Calculated properties

formula	symmetry	system	functional	remark	barrier to splitting adsorbed H2 in RPBE [eV]	transition-state energy for splitting H2 in RPBE [eV]
Ni₇Ti₃	#12	(510) surface plane	RPBE	on (510), next to Ti	0.10	0.00